Simulation summary

We ran PBE on rhombohedral LaLi6Sc in #166 (remark: without LO-TO splitting) and found that its highest phonon wavenumber at q = 0 (without LO–TO splitting) is 345 cm^-1.